Q: What does r²SCAN give for Ca3Ag6Sn5 in Immm?
A: The resistivity times mean free path along worst axis is 26.7 ×10⁻¹⁶ Ω m².

Task: estimate the r²SCAN result for Ce2O(AsO4)2 in Cmce.
Answer: electrons per atom (filled shells, Ce 5d) 1.3, band centre from the valence band top (filled shells, Ce 5d) -2.48 eV, electrons per atom (filled shells, Ce 4f) 0.9, band centre from the valence band top (filled shells, Ce 4f) -1.00 eV, electrons per atom (filled shells, As 4s) 0.5 and band centre from the valence band top (filled shells, As 4s) -7.64 eV

Q: What does r2SCAN+rVV10 give for orthorhombic KNa₂TaS₄ in Pmn2₁?
A: The electrons per atom (filled shells, K 3p) is 6.0, the band centre from the valence band top (filled shells, K 3p) is -12.68 eV, the electrons per atom (filled shells, Ta 5d) is 3.6, the electrons per atom (filled shells, S 3p) is 4.9 and the band centre from the valence band top (filled shells, S 3p) is -1.51 eV.

Q: What does r²SCAN give for Fe3Co in Cmmm?
A: The interband ε2 (3 eV) is 16 and the interband ε2 (5 eV) is 5.7.